Calculated properties

DFT (HSE06) predicts that rock-salt NiO (start: HSE06) has a band gap of the HSE06 run from which G0W0 starts of 4.45 eV.
DFT (HSE06) predicts that CaV3O5 (Cmcm) (start: HSE06) has a band gap of the HSE06 run from which G0W0 starts of 0.78 eV.
DFT (HSE06) predicts that V3MoO6 (R3) (start: HSE06) has a band gap of the HSE06 run from which G0W0 starts of 1.95 eV.